HSE06 hybrid DFT gives phosphorus at the silicon position complexed with a carbon-site vacancy in 4H-silicon carbide (quasi-cubic (k) C and Si sites, total magnetic moment 0 μ_B for q = +1 and 1 μ_B for q = 0, metastable configuration for q = +1) (remark: such energies were too low in their lab check) a vertical emission energy if radiative (electron capture at charge +1) of 0.56 eV, a vertical photoionization energy (electron release from charge 0) of 1.61 eV, a vertical emission energy if radiative (hole capture at charge 0) of 1.53 eV and a vertical photoionization energy (hole release from charge +1) of 2.58 eV.
DD-r²SCAN gives C on O's site in MgO (Fm-3m) (net spin 1 μB at charge -1 and 0 μB at charge -2) (remark: such values missed their lab check) a vertical emission energy if radiative (electron capture at charge -1) of 1.23 eV and a vertical photoionization energy (hole release from charge -1) of 7.39 eV.
HSE06 hybrid DFT gives manganese at the hafnium position in tetragonal hafnium silicate (I4$_{1}$/amd, #141) (total magnetic moment 5 μB for q = +2 and 4 μB for q = +1) (remark: the spin is unsure; such energies were too low in their lab check) a vertical emission energy if radiative (electron capture at charge +2) of 5.28 eV and a vertical photoionization energy (hole release from charge +2) of 1.96 eV.
DD-r²SCAN gives osmium at the titanium position in rutile (titanium dioxide) (total magnetic moment 0 μB for q = +4 and 1 μB for q = +3) (remark: an unsure charge correction; depends on the cell's size; such values missed their lab check) a vertical emission energy if radiative (electron capture at charge +4) of 1.93 eV.